First-principles data

At the vdW-DF3-opt2 level, Zr₂SSeTe₂ (No. 156) (uniaxial strain ε = +0.5% along [112̄0]) shows a DOS within ~0.2 eV of E_F of 0.255 states/eV per atom, a strain energy of 0.133 meV per atom and a uniaxial stress (tension positive) of 0.399 GPa.